Computed values

compound & space group & case & functional & remark & result \\
\hline
In4Se3S & - & sheet & r2SCAN meta-GGA & - & lattice parameter a 3.997 Å; cell parameter along the b axis 6.920 Å; mean nearest-neighbor separation 2.605 Å; vertical distance between the top and bottom atoms 5.367 Å; average distance between Se and its 3 nearest neighbours 2.644 Å \\
L12 AuCu3 & - & lead atom occupying a gold lattice site, sublattice concentration 1/8 & r²SCAN+rVV10 & - & density of states within about 0.4 eV of the Fermi energy 0.279 states/eV per atom \\
Zn2Si3O8 & C2/m & gallium atom occupying a zinc lattice site, sublattice concentration 1/6 & GAM & - & net spin magnetisation per cell 0.926 μ_B; maximum local spin moment 0.299 μ_B \\
La2NiSb & Pnma & (010) surface, 4.5 Å film & DFT (PBEsol) & - & specific surface energy 1.12 J/m2 \\
CrRu3 & Imm2 & (100) face, d_slab = 8.0 Å & r2SCAN meta-GGA & doubtful: a missing or small moment may come from starting with too little spin, or none & work function 4.27 eV \\
Ta3Mo & P4/nmm & - & optB88-vdW & - & density of states within about 0.4 eV of the Fermi energy 1.103 states/eV per atom \\
HfSi2C3 & Imm2 & - & HISS & - & calculated minimum direct band gap 1.615 eV \\
CuAu-type copper indium disulfide & - & germanium atom occupying a copper lattice site, sublattice concentration 1/8 & SOGGA & doubtful: it includes the strain energy of another functional's geometry & energy of substitution 2.20 eV \\
MgLaGa2Al & I-4m2 & - & r²SCAN+SOC & - & density of states within about 0.2 eV of the Fermi energy 0.461 states/eV per atom \\
magnesium chromate(VI) & C2/m & phosphorus atom occupying an oxygen lattice site (site 3 of 5), sublattice concentration 1/32 & DFT (PBEsol) & doubtful & calculated largest gap near EF 0.857 eV \\
NaReF6 & Fm-3m & - & SevenNet-0 (machine-learned potential) & - & cell volume per atom 19.3 Å^3/atom \\
mercury(II) telluride & P3221 & molybdenum atom occupying a mercury lattice site, sublattice concentration 1/12 & SOGGA & - & calculated ε(lowest unoccupied) − ε(highest occupied) 0.000 eV \\
Ba2SnTe3 & P-3m1 & (11-20) surface, 7.1 Å film & HISS+SOC & - & ionization potential (IP) 3.87 eV \\
PtNi2CuAl4 & P4mm & germanium atom occupying an aluminum lattice site (next to 6 Al and 8 Ni), sublattice concentration 1/16 & PET-MAD-S 1.6 (machine-learned potential) & - & energy of substitution 1.38 eV \\
HfSnS3Se & P-1 & bromine atom occupying a selenium lattice site, sublattice concentration 1/4 & rVV10 & - & calculated largest gap near EF 0.757 eV; calculated ε(lowest unoccupied) − ε(highest occupied) 0.000 eV \\
Au4AgZn2Al & R-3m & neutral Au-on-Zn antisite, 32-atom cell, from the pure elements & HSE06 hybrid DFT & doubtful: it includes the strain energy of another functional's geometry & E_form 0.56 eV \\